DFT results

formula & system & method & remark & result \\
\hline
F⁻-induced Si-Ge bond rupture with NH4⁺ present in the SiH(GeH3)(OH)-GeH3 cluster model of SiGe in aqueous media & reactants plus 3 explicit H2O, preformed etchant complex conc. 1 M, associative mechanism & PBE0-D3(BJ)/SMD//B3LYP-D4 & this method missed its lab check; the change with temperature is unreliable; ωB97M-V's barriers for Ge and SiGe are far above those from measured etch rates & log10 of the Eyring rate constant per bond (s⁻¹) at 80 °C and 1 M preassociated etchant 3.8 \\
amorphous In-Ga-Zn oxide (In:Ga:Zn = 4:2:3) & In atom (neighbours O at 2.11, 2.13, 2.14 and 2.22 Å; nearest metal Ga at 3.14 Å; 1.69 Å from the defect) with the most spin in its sphere at an O vacancy with one H 3.5 Å away (charge 0; as H on metal; the missing O was bonded to 1 In, 1 Ga and 2 Zn; the metals nearest to the vacant site are In at 1.7 Å, In at 2.2 Å, In at 2.3 Å, Zn at 2.9 Å and Ga at 3.4 Å) & HSE06 on r2SCAN geometries & a learned potential made the glass; this form is never the stable one in HSE06 & s-orbital spin population in the atom's PAW sphere 0.086 electrons; p-projected spin density integrated over the atomic PAW sphere 0.076 electrons; d spin density integrated over the atom's PAW sphere 0.010 electrons \\
a-InGaO (In:Ga = 1:1) & O atom (neighbours Ga at 1.81 Å (which has 4 O), In at 2.07 Å (6 O), In at 2.17 Å (5 O)), pristine structure from quench run 5, 1 eV line broadening, absolute energy scale set by the measured peak of ZnO & LAK with a full core hole on r2SCAN geometries & such values missed their lab check; a learned potential made the glass & O K-edge XANES onset energy at σ = 0.25 Mb 531.91 eV; normalized first moment of the O K-edge XAS spectrum over 528–548 eV 538.56 eV; oxygen K-edge absorption peak energy (1st of 4 peaks) 533.3 eV; energy position of oxygen K-edge XANES peak 2 of 4 535.0 eV; O K-edge photoabsorption peak location (no. 3 of 4) 538.9 eV; position of the 4th of 4 absorption peaks at the O K edge 541.8 eV \\
A-type lanthanum oxide & fluorine-silicon pair (F_O–Si_La), charge +1, spin 1/2, on the O site with 6 La at a mean 2.73 Å, about C1 symmetry, nucleus: La with 7 O at 2.34 to 2.79 Å, 3.85 Å from the atom with the most spin & r2SCAN on HSE06 geometries & this charge is never the stable one; the cell is far too small for this state & Voronoi atomic spin population ρ 0.007 electrons \\
amorphous Al2O3 sandwiched between Mo(110) electrodes with 6.2 additional O atoms/nm² & added C atom (bonded to 1 Al at 1.89 Å and 4 Mo at 2.01 to 2.34 Å; 0.9 Å outside the electrode's outer plane) at C on O's site (0.9 Å outside the electrode's outer plane) in a stack & r2SCAN ΔSCF & atoms' shifts narrowly missed their lab check; one small model of the interface; the stack has a lower, rebuilt form; includes a wider rearrangement of the stack; atoms move off their sites; the oxide's binding energies are probably too high & C 1s BE (vs. EF, calibrated to one measured line) 282.12 eV \\
Ga-site Cu near the a-Al2O3/a-InGa3Zn2O8 interface & 0.4 Å into the amorphous InGa3Zn2O8 from interface 1, at a site bonded to 4 O, Fermi level at the VBM of amorphous InGa3Zn2O8, against fcc Cu and α-Ga & HISS & one site in one model; a hybrid's energy for a metal is a doubtful reference; not checked against measurements & defect formation energy in charge state 0 5.04 eV; defect formation energy in charge state -1 6.54 eV \\
adsorbed Mo(C6H6)(CO)3 on Mo(110) with preadsorbed C6H6 at 1.7 per nm² & simulation cell of 1.75 nm² in the surface plane & rev-vdW-DF2 & - & nearest-neighbour distance from adsorbate Mo to surface Mo 2.83 angstrom; shortest C-Mo distance (adsorbate C, surface Mo) 2.15 angstrom; shortest O-Mo distance (adsorbate O, surface Mo) 2.14 angstrom; r_max(Mo–C), adsorbate-internal bonds 2.37 angstrom; longest C-C bond length in the adsorbate 1.43 angstrom; r_max(C–O), adsorbate-internal bonds 1.37 angstrom \\
a-InZnO (In:Zn = 1:5) & hydroxyl's O at interstitial H (charge +1) & r2SCAN with half a core hole & such values missed their lab check; a learned potential made the glass; some sites include a lasting rearrangement of the glass & average defect-induced shift in the oxygen K-edge absorption onset over 27 sites, each referenced to the same atom without the defect 1.87 eV; shift in the O K-edge onset energy relative to the same atom in the defect-free structure, lowest value among 27 sites 1.29 eV; O K-edge absorption onset shift relative to the same atom without the defect, maximum over 27 sites 2.60 eV; 1σ dispersion of the change in onset position of the oxygen K absorption edge over 27 sites 0.35 eV; mean shift of the O K-edge absorption onset for the 6 sites coordinated by 1 In and 2 Zn, relative to the same atom in the defect-free structure 1.92 eV; averaged shift in the absorption threshold energy of the O K edge relative to the same atom without the defect, 19 sites bonded to 3 Zn 1.88 eV \\
wurtzite GaN with Mg on 16.7% of the cation sites and Si on 16.7% of the cation sites & (0001) film at -2% biaxial strain, one quasi-random Ga32Mg8Si8N48 cell, uniform polarization reversal through the layered hexagonal structure & HSE06 on r2SCAN+rVV10 geometries & not checked against measurements & polarisation switching barrier 616.3 meV per formula unit \\
monoclinic hafnium oxide & tungsten-oxygen pair (W_Hf–O_i), charge -1, spin 1/2, about C1 symmetry, nucleus: O with 1 W at 1.99 Å and 2 Hf at 2.07 to 2.14 Å, 1.99 Å from the atom with the most spin & DFT-HSE06 & - & smallest-magnitude principal value of the ¹⁷O hyperfine tensor 7.40 MHz; principal component of A(¹⁷O) with the second-largest magnitude 8.03 MHz; oxygen-17 hyperfine interaction tensor eigenvalue farthest from zero -13.7 MHz; core-polarization contribution to the ¹⁷O isotropic hyperfine coupling constant 3.91 MHz \\
monolayer Ga2S2Se in the α-In2Se3 structure with atomic sequence S–Ga–Se–Ga–S from bottom to top & in a form with sixfold metals and the middle anion centred (AbCaB), on its own relaxed lattice & r2SCAN+rVV10 & not checked against measurements & E − E_polar 282.59 meV per 5-atom cell \\
amorphous In-Ga oxide (In:Ga = 1:5) & O atom (neighbours Ga at 1.87 Å (which has 4 O), Ga at 1.87 Å (4 O), Ga at 2.27 Å (5 O); 2.55 Å from the defect) at an O vacancy holding one H (charge 0; as H on metal; the missing O was bonded to 3 Ga; nearest metals Ga at 2.1 Å, Ga at 2.3 Å, Ga at 2.5 Å, Ga at 3.2 Å and In at 3.4 Å) & LAK on r2SCAN geometries & not checked against measurements; a learned potential made the glass; this form is never the stable one in HSE06 & ¹⁷O isotropic hyperfine coupling constant -80.0 MHz; smallest-magnitude principal value of the ¹⁷O hyperfine tensor -67.0 MHz; principal value of A(¹⁷O) with the second-largest magnitude -68.0 MHz; ¹⁷O HFC tensor principal value of greatest magnitude -105 MHz \\